NaGeP (R3m) / PBEsol / bulk elastic modulus: 43 GPa
TaZrMn4 (F-43m, #216) / PBEsol / bulk elastic modulus: 226 GPa
NiAg2In (I4/mmm, #139) / PBEsol / bulk elastic modulus: 126 GPa
B4P2AsSb (P-4m2) / PET-OMAD-S (machine-learned potential) / bulk elastic modulus: 138 GPa
In3GaAlN5 (R3m) / PET-OMAD-S (machine-learned potential) / bulk elastic modulus: 149 GPa
Ni3Zn3Ga (R-3m) / PBEsol / bulk elastic modulus: 147 GPa
TiNbWN3 (Cm, #8) / PET-OMAD-S (machine-learned potential) / bulk elastic modulus: 309 GPa
CsLiS (P-6m2, #187) / PET-OMAD-S (machine-learned potential) / bulk elastic modulus: 25 GPa
MgHgZn2Se4 (P3m1, #156) / MACE-MPA-0+D3(BJ) (machine-learned potential) / bulk elastic modulus: 54 GPa
ZrNb3C2N2 (P3m1, #156) / PBEsol / bulk elastic modulus: 282 GPa
Cs2KBr3 (P-3m1) / PBEsol / bulk elastic modulus: 13 GPa
K2CdZnP2 (P-6m2, #187) / PBEsol / bulk elastic modulus: 37 GPa
Sr4SeTe3 (Cmmm, #65) / PET-OMat-S (machine-learned potential) / bulk elastic modulus: 34 GPa
Na2SrBiF (P4/mmm) / PET-MAD-S 1.6 (machine-learned potential) / bulk elastic modulus: 38 GPa
TaNbN2 (Amm2, #38) / PET-OMat-S (machine-learned potential) / bulk elastic modulus: 338 GPa
HfPd2Al (P6_3/mmc, #194) / PBEsol / bulk elastic modulus: 170 GPa
In4P3Sb (Amm2, #38) / SOGGA / bulk elastic modulus: 60 GPa
Pb2Sn2ZnTe5 (P3m1, #156) / SevenNet-l3i5 (machine-learned potential) / bulk elastic modulus: 35 GPa
PdFeOTe (P4/nmm, #129) / HSE06 (remark: doubtful: it relaxed to a cell whose proportions differ from the given one's by over 8%) / bulk elastic modulus: 73 GPa
CaCu2Sn (R-3m, #166) / PET-MAD-S 1.6 (machine-learned potential) / bulk elastic modulus: 55 GPa
AuCu6Si (P-6m2, #187) / PET-MAD-S 1.6 (machine-learned potential) / bulk elastic modulus: 148 GPa
SrLaNO (R3m) / PBEsol / bulk elastic modulus: 106 GPa
CaLaPt4 (F-43m, #216) / PBEsol / bulk elastic modulus: 159 GPa
AgIn2PSe2 (I-4m2, #119) / PBEsol / bulk elastic modulus: 58 GPa
Zr5S2Se6Te2 (P3m1, #156) / r2SCAN+rVV10 / bulk elastic modulus: 33 GPa
Pd2PtSn (P4/mmm, #123) / rVV10 / bulk elastic modulus: 157 GPa
LaCuBi2 (P4/nmm, #129) / PBEsol / bulk elastic modulus: 65 GPa
Mg3Pd2Cu (P4/mmm, #123) / vdW-DF2 / bulk elastic modulus: 73 GPa
AgSbF4 (P4/mmm, #123) / SevenNet-l3i5 (machine-learned potential) / bulk elastic modulus: 67 GPa
Mg3GeO (Imma, #74) / MACE-MPA-0 (machine-learned potential) (remark: doubtful) / bulk elastic modulus: 80 GPa
Ba2GaTaO6 (P4/mmm, #123) / r²SCAN / bulk elastic modulus: 164 GPa
TaNb3C2Se4 (Cm, #8) / rVV10 / bulk elastic modulus: 67 GPa